Computed values

Crystal, Space group, Method, Density of states within about 0.2 eV of the Fermi level [states/eV per atom]
Au3Al, R-3m, mBEEF, 0.267